crystal, symmetry, case, method, remark, electron affinity [eV], expt.
Hf1 S6 Sn2, -, two-dimensional (2D) nanosheet, PBE, -, 5.63, -
TiAlN2, P3m1, "(11-20) surface, 6.3 Å film", r²SCAN, -, 2.93, -
rock-salt barium monoxide, No. 225, "(001) face, d_slab = 11.0 Å", r²SCAN, -, 0.70, BaO (Fm-3m): electron affinity 0.57 eV
SnGeH, -, sheet, PBE, -, 3.97, -
Ga2SeS, -, sheet, revTPSS, -, 3.63, -
Al1 Ga2 Sb3, No. 44, "(100) face, d_slab = 4.3 Å", TPSS, -, 3.73, -
β-InGaO3, -, "(100) face, d_slab = 19.1 Å", HSE06@PBE, -, 4.59, -
Bi2 Se1 Te2, No. 166, "two-dimensional (2D) nanosheet, number of layers: 1", HSE06@PBE, -, 4.27, -
zinc tantalate, No. 5, "(001) face, d_slab = 5.8 Å", PBEsol, -, 2.15, -
Al1 Cd1 In1 O4, No. 160, "(11-20) face, d_slab = 6.6 Å", PBEsol, -, 4.82, -
Br4 Mn1 Zn1, No. 10, "two-dimensional (2D) nanosheet, number of layers: 2", LDA, -, 4.92, -
InGaSeTe, -, sheet, PBEsol, doubtful, 4.45, -